compound  symmetry  functional  result
orthorhombic W₂MoSi₆  Fmmm  PBEsol  lattice constant a 4.523 Å; lattice constant b 7.815 Å; lattice constant c 13.57 Å; density 8.757 g/cm³; mean distance to the nearest neighbour 2.589 Å; shortest distance between two atoms 2.582 Å
monoclinic TcO₂  P2₁/c  SevenNet-l3i5 (machine-learned potential)  volume 10.9 Å³/atom
rhombohedral BiSb₃Se₂Te₄  R3m  PET-MAD-S 1.6+D3(BJ) (machine-learned potential)  formation energy -0.23 eV/atom
orthorhombic ordered In₀.₂₅Al₀.₇₅As  Amm2  PBEsol  volume 24.1 Å³/atom